compound; space group; case; method; calculated energy gap between occupied and unoccupied states [eV]; net spin magnetization integrated over the cell [Bohr magnetons]; largest on-site spin moment [Bohr magnetons]
Sr4CaO5 (strontium calcium oxide); I4/m, No. 87; Cu_Ca, substituted fraction x = 1/4; HSE06 hybrid DFT; 3.238; 1; 0.703